Calculated properties

## AgPbP (space group R3m)
SOGGA results
remark: doubtful: the gap is so narrow that the bands may be inverted
electron effective mass m*: 0.06 m0